DFT results

As measured, BaSiO3 (P212121) has a formation enthalpy of -1623.6 kJ/mol (298 K). According to DFT (LDA), cubic perovskite BaSiO3 (Pm-3m) has an E_f of -3.04 eV atom⁻¹.